Computed values

| crystal | space group | case | theory | result | measured |
|---|---|---|---|---|---|
| cesium thallium vanadium selenide (Cs2TlVSe4) | I-42m, no. 121 | -2.25% axial strain in the [110] direction | r²SCAN | frequency of the lowest Γ-point optical mode (negative values denote imaginary frequencies) 30.50 1/cm | - |
| Mo-Rh compound Mo3Rh | Immm, no. 71 | - | MACE-MPA-0 (machine-learned potential) | frequency of the lowest Γ-point optical mode (negative values denote imaginary frequencies) 67.38 1/cm | - |
| Bi4O4TeS | Cmmm | - | GGA-PBEsol | frequency of the lowest Γ-point optical mode (negative values denote imaginary frequencies) -35.83 1/cm | - |
| Ac1 Cs1 Se1 Te1 | R3m, no. 160 | uniaxially strained by +1% along [11-20], zero transverse strain | r²SCAN | frequency of the lowest Γ-point optical mode (negative values denote imaginary frequencies) 44.77 1/cm; average high-frequency dielectric constant 4.749; n∞ (orientational average) 2.179 | - |
| As1 Ba2 F2 Sb1 Zn2 | P4mm, no. 99 | -1% axial strain in the [100] direction | PET-MAD-S 1.6 (machine-learned potential) | frequency of the lowest Γ-point optical mode (negative values denote imaginary frequencies) 64.00 1/cm | - |
| lithium iridium telluride (LiIrTe2) | P-3m1, no. 164 | +6.75% shear deformation between [11-20] and [1-100] | BLYP | frequency of the lowest Γ-point optical mode (negative values denote imaginary frequencies) 120.3 1/cm | - |
| CuAu-type In0.5Ga0.5As | - | - | PET-OMat-S+D3(BJ) (machine-learned potential) | frequency of the lowest Γ-point optical mode (negative values denote imaginary frequencies) 47.83 1/cm; mean κ_lat (T = 300 K) 16.57 W/(m·K); lattice thermal conductivity κ⊥ (normal to c) at room temperature 16.92 W/(m·K); phonon thermal conductivity along the c-axis at room temperature 15.89 W/(m·K); mean phonon thermal conductivity κph at room temperature, excluding phonon-isotope scattering 16.65 W/(m·K) | In0.5Ga0.5As (alloy, F-43m): thermal conductivity 0.05 W/(cm K), or 5 W/(m K) (polycrystal, lattice part, minimum of the alloy series) |
| scandium indium nitride (Sc2InN3) | Immm, no. 71 | - | BEEF-vdW | frequency of the lowest Γ-point optical mode (negative values denote imaginary frequencies) 128.5 1/cm | - |
| Al2 Fe1 Ir2 Pd1 Ti2 | P-4m2, no. 115 | +1% biaxial strain parallel to (001) | r²SCAN | frequency of the lowest Γ-point optical mode (negative values denote imaginary frequencies) 111.9 1/cm | - |
| francium silver chloride (Fr2AgCl5) | P4/mmm, no. 123 | - | r²SCAN | frequency of the lowest Γ-point optical mode (negative values denote imaginary frequencies) 36.75 1/cm | - |
| Rh2O3(II)-type indium oxide | - | +3% biaxial strain parallel to (001) | GGA-PBEsol | frequency of the lowest Γ-point optical mode (negative values denote imaginary frequencies) 94.98 1/cm | - |
| B1 P1 Ta2 | P6_3/mmc, no. 194 | - | HSE | frequency of the lowest Γ-point optical mode (negative values denote imaginary frequencies) 103.5 1/cm | - |
| W2V2Si3Ge | Pm | - | PET-OMAD-S (machine-learned potential) | frequency of the lowest Γ-point optical mode (negative values denote imaginary frequencies) 87.72 1/cm | - |
| AgIr7 | P4/mmm | -1.5% biaxial strain in the (110) plane | HSE | frequency of the lowest Γ-point optical mode (negative values denote imaginary frequencies) 53.72 1/cm | - |
| zinc orthostannate | I-42m, no. 121 | - | GGA-PBEsol | frequency of the lowest Γ-point optical mode (negative values denote imaginary frequencies) 121.8 1/cm | - |
| Hf-Zr-Sn compound HfZrSn | I4mm, no. 107 | - | GGA-PBEsol | frequency of the lowest Γ-point optical mode (negative values denote imaginary frequencies) 142.7 1/cm; phonon-limited basal-plane resistivity at room temperature 58.72 μΩ·cm; c-axis resistivity due to electron-phonon scattering at room temperature 28.45 μΩ·cm; electron-phonon coupling constant λ 0.232; electron mean free path (EMFP) at room temperature 8.646 nm | - |
| bismuth telluride | I4_1md, no. 109 | - | GGA-PBEsol | frequency of the lowest Γ-point optical mode (negative values denote imaginary frequencies) -38.70 1/cm | - |
| cesium selenide | Fm-3m, no. 225 | - | r²SCAN | frequency of the lowest Γ-point optical mode (negative values denote imaginary frequencies) 58.03 1/cm; mean κ_lat (T = 300 K) 1.213 W/(m·K); mean phonon thermal conductivity κph at room temperature, excluding phonon-isotope scattering 1.214 W/(m·K) | - |
| titanium platinum gallium antimonide (Ti2Pt2GaSb) | I-42d, no. 122 | - | r²SCAN | frequency of the lowest Γ-point optical mode (negative values denote imaginary frequencies) 95.65 1/cm; mean κ_lat (T = 300 K) 15.57 W/(m·K); lattice thermal conductivity κ⊥ (normal to c) at room temperature 15.95 W/(m·K); phonon thermal conductivity along the c-axis at room temperature 14.82 W/(m·K); mean phonon thermal conductivity κph at room temperature, excluding phonon-isotope scattering 15.75 W/(m·K) | - |
| ε-Bi2O3 | Pccn | -3% biaxial strain in the (100) plane | GGA-PBEsol | frequency of the lowest Γ-point optical mode (negative values denote imaginary frequencies) 27.89 1/cm; average high-frequency dielectric constant 6.017; n∞ (orientational average) 2.453 | unstrained Bi2O3 (α (bismite), P21/c): refractive index 2.42 (at 589 nm) |
| ordered Rb0.5Na0.5ZnSb | P-3m1, no. 164 | - | PET-OMat-S (machine-learned potential) | frequency of the lowest Γ-point optical mode (negative values denote imaginary frequencies) 37.50 1/cm | - |
| Fe-Pd compound Fe7Pd | Im-3m, no. 229 | - | HSEsol | frequency of the lowest Γ-point optical mode (negative values denote imaginary frequencies) 97.73 1/cm | - |
| InAl3P2Sb2 | P3m1 | - | GGA-PBEsol | frequency of the lowest Γ-point optical mode (negative values denote imaginary frequencies) 40.02 1/cm | - |
| InAl5As3Sb3 | P3m1 | -1.5% biaxial strain in the (11-20) plane | GGA-PBEsol | frequency of the lowest Γ-point optical mode (negative values denote imaginary frequencies) 31.14 1/cm | - |